Simulation summary

Formula; Case; Functional; Remark; Polarization induced by 1 MV/cm (normal to the film, in the softer sense) [μC/cm²]; Energy density stored at 1 MV/cm (normal to the film, in the softer sense) [J/cm³]
rutile cell of 8 TiO2 formula units with substitution of 1 Al for Ti and 1 F for O; lowest-energy configuration found, (001) film under -2% biaxial strain, space group Cm, ideal rutile axes with a ≤ b, single domain at 0 K and constant strain; GGA-PBEsol; "the same calculation in r2SCAN+rVV10 missed its lab check; r2SCAN+rVV10 missed a lab check of how strain shifts anatase's soft mode; undoped rutile TiO2 comes out much too soft"; 11.28; 5.50